We ran GGA-PBEsol on He interstitial at the 1/2⟨110⟩ edge dislocation in Ag [Fm-3m, No. 225] (dislocation with b = 1/2⟨110⟩ lying along ⟨112⟩ in the (111) slip plane, defect–image distance 9.9 Å along the line) and found that its nearest-neighbor distance of He in the bulk is 2.23 Å and its Lowdin charge of He, bulk is 0.05 e.
When the reaction Ir(EtCp)(chd)* → Ir(cyclo[CH2CHCHCHCHCH])(EtCp)* + H* on Ir(211) precovered with 7.7 CO per nm² (1.82 nm² cell, chd: 1,3-cyclohexadiene) is calculated with optB88-vdW//rev-vdW-DF2 (remark: the same calculation in rev-vdW-DF2 missed its lab check on clean surfaces' barriers), the apparent activation barrier, referenced to the gas-phase reactant is -1.76 eV.